Computed values

| Crystal | Space group | Case | Functional | Remark | WF [eV] |
|---|---|---|---|---|---|
| LaZn2In | Pmma | (001) surface, 7.7 Å film | r2SCAN+SOC | - | 3.51 |
| Sc4STe5 | C2/m | (100) surface, 8.4 Å film | DFT (LDA) | - | 5.02 |
| (11-20)-oriented Ta₂W surface | P-3m1, no. 164 | film 9.1 angstroms in thickness | hybrid DFT (HSE06) | - | 4.83 |
| V3W3Mo | P-1 | (100) surface, 9.2 Å film | DFT (LDA) | - | 4.38 |
| (001)-oriented La₄RhIn surface | C2/c, no. 15 | film 8.4 angstroms in thickness | hybrid DFT (HSE06) | - | 2.73 |
| (110)-oriented Sc₂PdAg surface | P4/mmm, no. 123 | film 7.0 angstroms in thickness | DFT (LDA) | - | 3.71 |
| (11-20)-oriented Co₂NiCu₃ surface | P3m1, no. 156 | film 3.7 angstroms in thickness | DFT-PBEsol | - | 4.57 |
| (100)-oriented SrRhNiSb₂ surface | P4/nmm, no. 129 | film 4.5 angstroms in thickness | HLE17 | doubtful: the k-mesh, or the interpolation on it, may be too coarse | 4.40 |
| (101)-oriented Cr₃B₂ surface | P4/mbm, no. 127 | film 8.9 angstroms in thickness | DFT-PBEsol | doubtful: the cells may be in different spin or electronic states, so their differences needn't come from the stated change | 4.27 |
| HfSTe | P2/m | sheet, 4 layers | r2SCAN+rVV10 | doubtful | 5.07 |
| (100)-oriented Cr₅Al surface | Cmmm, no. 65 | film 8.2 angstroms in thickness | DFT (r2SCAN) | doubtful | 4.64 |
| (100)-oriented HfNb₂Sn surface | P2₁/m, no. 11 | film 4.2 angstroms in thickness | HSE12 | - | 3.95 |